Computed values

EAM (force field) predicts that Mo7Co6 intermetallic (space group #166) (under uniaxial strain of +3% in the [1-100] direction) has a strain energy per atom of 9.317 meV per atom and an applied uniaxial stress (σ > 0 for tension) of 7.138 GPa.
GGA-PBEsol gives LiIn2AsS2 (space group I-4m2) a ΔHf of -0.67 eV atom⁻¹.
PET-OMAD-S (machine-learned potential) gives GeIn2Te4 (space group #166) (remark: doubtful: it includes the strain energy of another functional's geometry) a ΔHf of -0.20 eV atom⁻¹.
PET-OMat-S (machine-learned potential) predicts that Ir2Co5Ni3 intermetallic (space group #156) has a polycrystalline shear modulus in the Voigt-Reuss-Hill approximation of 99.74 GPa, an E_VRH of 257.8 GPa, a single-crystal elastic constant C11 of 369.7 GPa, a single-crystal elastic constant C12 of 149.4 GPa, a single-crystal elastic constant C13 of 117.0 GPa and a single-crystal elastic constant C33 of 360.0 GPa.